{"compound": "Al/Ru-terminated RuAl(110) with adsorbed RuHCl(CO)₃", "method": "rev-vdW-DF2", "shortest interfacial Ru–Al bond, adsorbate Ru to surface Al [angstrom]": 2.58, "shortest Ru_ads–Ru_surf distance [angstrom]": 2.71, "shortest interfacial C–Ru bond, adsorbate C to surface Ru [angstrom]": 2.00, "shortest interfacial C–Al bond, adsorbate C to surface Al [angstrom]": 2.33, "shortest interfacial O–Ru bond, adsorbate O to surface Ru [angstrom]": 2.24, "shortest interfacial Cl–Ru bond, adsorbate Cl to surface Ru [angstrom]": 2.51}